Crystal, Space group, System, Method, Remark, Result
gallium(III) oxide, C2/m, "β-gallia-type structure, axes b < c < a, β = 104°, in biaxial tension in (100), equal strains in the plane, free along its normal", RPBE, not checked against measurements; in r2SCAN an instability sets in before the peak, theoretical strength σth under biaxial loading (first maximum of true stress vs. strain) 9.83 GPa; in-plane equibiaxial strain ΔL/L0 at the stress peak 6.8 %
Al, Fm-3m, "in biaxial tension in (100), equal strains in the plane, free along its normal", r2SCAN meta-GGA, not checked against measurements, theoretical strength σth under biaxial loading (first maximum of true stress vs. strain) 7.55 GPa; in-plane equibiaxial strain ΔL/L0 at the stress peak 9 %; ratio of theoretical strength to biaxial modulus (σth/M) 0.051
cobalt disilicide, Fm-3m, "fluorite-type structure, in biaxial tension in (100), equal strains in the plane, free along its normal", r2SCAN meta-GGA, not checked against measurements; in r2SCAN an instability sets in before the peak, theoretical strength σth under biaxial loading (first maximum of true stress vs. strain) 32.4 GPa; in-plane equibiaxial strain ΔL/L0 at the stress peak 24 %; ratio of theoretical strength to biaxial modulus (σth/M) 0.141
titanium disilicide, Fddd, "C54 structure, axes b < a < c, in biaxial tension in (100), equal strains in the plane, free along its normal", RPBE, not checked against measurements; in r2SCAN an instability sets in before the peak, theoretical strength σth under biaxial loading (first maximum of true stress vs. strain) 23.9 GPa; in-plane equibiaxial strain ΔL/L0 at the stress peak 12 %
silicon, Fd-3m, "in biaxial tension in (100), equal strains in the plane, free along its normal", r2SCAN meta-GGA, not checked against measurements, theoretical strength σth under biaxial loading (first maximum of true stress vs. strain) 17.0 GPa; in-plane equibiaxial strain ΔL/L0 at the stress peak 18 %; ratio of theoretical strength to biaxial modulus (σth/M) 0.092
nickel monoaluminide, Pm-3m, "in biaxial tension in (111), equal strains in the plane, free along its normal", RPBE, not checked against measurements; in r2SCAN an instability sets in before the peak, theoretical strength σth under biaxial loading (first maximum of true stress vs. strain) 25.2 GPa; in-plane equibiaxial strain ΔL/L0 at the stress peak 18 %
molybdenum disilicide, I4/mmm, "C11b structure, in biaxial tension in (001), equal strains in the plane, free along its normal", DFT (PBEsol), not checked against measurements, theoretical strength σth under biaxial loading (first maximum of true stress vs. strain) 35.4 GPa; in-plane equibiaxial strain ΔL/L0 at the stress peak 16 %
RuAl, Pm-3m, "in biaxial tension in (100), equal strains in the plane, free along its normal", r2SCAN meta-GGA, "not checked against measurements; run without spin, though a magnetic state lies lower at the highest stress; in r2SCAN an instability sets in before the peak", theoretical strength σth under biaxial loading (first maximum of true stress vs. strain) 33.4 GPa; in-plane equibiaxial strain ΔL/L0 at the stress peak 16 %; ratio of theoretical strength to biaxial modulus (σth/M) 0.094
silicon nitride, P6_3/m, "β-Si3N4-type structure, in biaxial tension in (10-10), equal strains in the plane, free along its normal", r2SCAN meta-GGA, not checked against measurements; the crystal gives way abruptly, theoretical strength σth under biaxial loading (first maximum of true stress vs. strain) 44.4 GPa; in-plane equibiaxial strain ΔL/L0 at the stress peak 13.5 %
Ge, Fd-3m, "in biaxial tension in (100), equal strains in the plane, free along its normal", HSE06 on r2SCAN geometries, not checked against measurements, ideal strength under biaxial loading estimated at the strain where the r2SCAN stress–strain curve peaks 10.7 GPa